TASK on r2SCAN geometries gives In2O3 (Ia-3) with Sn on 1.56% of the In sites (4.8×10²⁰ cm⁻³) (periodic array of neutral dopants, site beside 6 O, at the undoped r2SCAN lattice, site symmetry -3, no spin-orbit coupling) (remark: not checked against measurements; another form is close in energy, and other methods may prefer it) an Ω_cell × rms electron–dopant matrix element M_kk′ for k and k′ 0.54 Å⁻¹ apart at 0.99 eV from the band edge of 67 eV Å³. TASK on r2SCAN geometries gives Sb-doped 4H-SiC (P6₃mc, 1.0×10²¹ cm⁻³, 2.08% of Si sites substituted) (neutral dopant in a periodic supercell, hexagonal site with 4 C neighbors, undoped r2SCAN lattice parameters, 3m site symmetry, without SOC) (remark: not checked against measurements; another form is close in energy, and other methods may prefer it) an Ω_cell × rms electron–dopant matrix element M_kk′ for k and k′ 1.18 Å⁻¹ apart at 0.00 eV from the band edge of 17 eV Å³.